DFT results

CdZn2O3 (space group I-4m2, No. 119) by HSE06@PBE -> computed lowest direct bandgap 1.646 eV